First-principles data

evGW0@r2SCAN predicts that K4Sr4AsPBi2 (space group I4mm) has a calculated electronic band gap of 1.68 eV.
DFT-PBEsol predicts that monoclinic AuSb (space group P2_1/m) has an a-axis length of 4.190 Å, a cell parameter along the b axis of 3.877 Å, a unit cell dimension c of 5.613 Å, a theoretical density of 12.11 g cm⁻³, a nearest-neighbor distance averaged over all atoms of 2.811 Å and a β (conventional cell) of 106.6 °.
BEEF-vdW gives monoclinic Pb3SnS4 (space group C2/m) a cell volume per atom of 27.3 Å³/atom.
DFT (LDA) predicts that WSeTe (space group P-3m1) has a DOS near EF (about ±0.2 eV) of 0.428 states/eV per atom.
DFT-HSE06 predicts that monoclinic La2AgSn3 (space group Cm) has a cell volume per atom of 27.4 Å³/atom.
ωB97X gives LiLaSn2O6 (space group R3) a calculated direct band gap of 9.219 eV.
DFT-r2SCAN predicts that YPdSn (space group P-62m) (on the lattice of LaPdSn) has a DOS near EF (about ±0.2 eV) of 0.405 states/eV per atom.
DFT-PBEsol gives trigonal Mg2ZrN2 (space group P-3m1) a DOS near EF (about ±0.2 eV) of 0.252 states/eV per atom, a Hill shear modulus of 57.95 GPa, an E_Hill of 149.0 GPa, a single-crystal elastic constant C11 of 303.1 GPa, a single-crystal elastic constant C12 of 64.73 GPa and a single-crystal elastic constant C13 of 31.29 GPa.